DFT results

When a C atom (bonded to 4 C) of intact adsorbed tBuCOOH on bare Ru(0001) slab (coverage 0.99 × 10¹⁴ cm⁻²) is calculated with PBEsol ΔSCF on r2SCAN+rVV10 geometries (remark: not checked against measurements; the hole is probably overscreened in this small cell; a charge-transfer final state, so the main line may lie higher), the core-level C 1s binding-energy shift (relative to C bonded to 4 C in gaseous tBuCOOH, after adding the adsorbate-free surface's work function) is -0.42 eV.
We ran r2SCAN+rVV10 on adsorbed Si₂H₆ on the distorted bare c-TaN(100) surface (molecular adsorbate, areal density 0.65 nm⁻²) (remark: distant slab atoms move, so it may depend on the cell's size; the thin slab distorts; the surface is metastable, as it has a lower form; at best metastable, as a reacted form is lower in r2SCAN+rVV10) and found that its change in work function on adsorption (ΔΦ) is 0.11 eV.
When a Ta atom (bonded to 5 F, and to Rh of the surface) of intact adsorbed TaF5 on bare Rh(111) slab (coverage 1.01 × 10¹⁴ cm⁻²) is calculated with RPBE ΔSCF on r2SCAN+rVV10 geometries (remark: its lab check passed, but had no case like this; its calibration, in a metal, may not carry over; less sure for a transition metal in a compound), the binding energy of the Ta 4f7/2 photoemission line (zero at the Fermi level, calibrated using one measured line) is 25.74 eV.
When an O vacancy with added 2 F near the interface of amorphous HfO2 on amorphous InGaZnO4 (0.0 Å into the amorphous HfO2 from interface 1) is calculated with DFT-HSE06 (remark: one site in one model; includes a wider rearrangement of the stack; this method missed its lab check), the thermodynamic transition level ε(+2/0) relative to the valence band maximum of amorphous InGaZnO₄ is 1.76 eV.
When interstitial Al in 1T-HfS₂ is calculated with HSE06 + a hydrogenic model with r2SCAN's band mass (remark: a lower state may be missing; this method missed its lab check), the (3+/2+) level relative to the valence band maximum is 1.61 eV, the (3+/2+) level's depth below the conduction band minimum is 0.22 eV, the (2+/+) level relative to the valence band maximum is 1.74 eV, the (2+/+) level's depth below the conduction band minimum is 0.10 eV, the (+/0) level relative to the valence band maximum is 1.81 eV and the (+/0) level's depth below the conduction band minimum is 0.02 eV.
We ran rev-vdW-DF2 on the surface reaction SiBr₃CH₃_ads → SiBr₃_ads + CH₃_ads on C54 TiSi₂(111), Si termination (remark: not checked against measurements) and found that its energy change of the surface reaction, each species adsorbed on its own is -0.37 eV.
We ran DFT-HSE06 on substitutional Cd on the Si site in alpha-quartz SiO₂ (space group P3₂21) (most stable configuration of each charge state) (remark: a doubtful state; depends on the cell's size; not checked against measurements) and found that its pressure coefficient of ε(0/-1) − EV is 228 meV/GPa and its ∂(E_CBM − ε(0/-1))/∂P is -123 meV/GPa.
We ran ωB97M-V/SMD//B3LYP-D4 on the aqueous cleavage of the Al-O bond of [Al(OH)3-OSi(OH)3]⁻ (a cluster model of a silicate of Al) by HF2⁻ (3 further explicit waters, etchant at 1 mol/L, a path on which the metal first binds the new group) (remark: this method missed its lab check; continuum solvation is poor at so high a charge; the metal has fewer neighbors than in many solids, so may react far more easily than its film; the metal may hold too few waters; ωB97M-V's barriers on metals are below measured ones; forms with a further bridge, which can be much lower, were left out) and found that its in vacuo electronic energy contribution to the free energy of activation at 25 °C is 80.0 kJ mol⁻¹, its continuum solvation correction ΔΔG_solv to the free-energy barrier at 25 °C is -26.4 kJ mol⁻¹, its ZPE correction to the activation free energy at 25 °C is -7.5 kJ mol⁻¹, its thermal enthalpy contribution to the Gibbs free energy of activation at 25 °C is 1.1 kJ mol⁻¹ and its entropic contribution (−TΔS‡) to the Gibbs free energy of activation at 25 °C is -2.9 kJ mol⁻¹.
We ran DFT-r2SCAN on Au impurity at the Σ5 (310)[001] symmetric tilt grain boundary in face-centered cubic Cu (solute swapped for a Cu atom 1.1 Å from the plane of the boundary, one per 0.81 nm² of boundary area) (remark: this method missed its lab check) and found that its ΔE_seg (bulk Cu substitutional reference, negative = exothermic segregation) is -0.18 eV.
When the reaction Cl* + H* → HCl(g) (recombinative desorption) at neighbouring atoms of two dimers in one row (Si-Cl and Si-H) on otherwise H-covered Si(001)-(2×1) with an in-plane strain of +3.0% (periodic surface cell, 2.51 nm²) is calculated with RPBE//r2SCAN+rVV10 (remark: r2SCAN+rVV10 missed its lab check on barriers), the energy barrier is 2.70 eV, the reverse reaction barrier relative to the adsorbed product state is -0.12 eV and the overall reaction barrier, maximum energy rise from any state to a subsequent state, including product desorption is 2.82 eV.
We ran r2SCAN+rVV10 on the reaction Hf(NMe2)4 → C8H23HfN4* + H* (by C-H scission; Hf(NMe2)4 = tetrakis(dimethylamido)hafnium) at a full inhibitor layer of butanethiol (bound by BuSH → C4H9S* + ½ H2; 5.4 per nm²) on Pt(111) (clean surface) (simulation cell cross-section 1.67 nm²) (remark: not checked against measurements; a higher saddle may lie on the way; a surface atom is drawn up, over an unknown barrier; an unconfirmed saddle) and found that its ETS − E(separated reactants) is 1.90 eV, its activation energy from the adsorbed state is 2.53 eV and its change in transition-state energy due to the inhibitor (inhibited − uninhibited, most favorable site on each) is 5.43 eV.
We ran rev-vdW-DF2//r2SCAN+rVV10 on the removal of one surface atom as H2O(g) on fluorinated α-Al₂O₃(0001) with 15.3×10¹⁴ bridging F/cm², after adsorbing 1.5×10¹⁴ HF/cm² (1.37 nm^2 surface supercell) (remark: not checked against measurements; a rebuilt layer, which a real surface needn't reach; an upper bound) and found that its minimum removal energy over the sites sampled, any ligands coming from the surface is 0.86 eV.